Simulation summary

We ran r²SCAN+U shifted to the HSE06 gap on orthorhombic NiP3O9 (Pbcm) and found that its a-axis refractive index at 589 nm is 2.01, its n (E ∥ b, λ = 589 nm) is 1.82 and its c-axis refractive index at 589 nm is 1.67.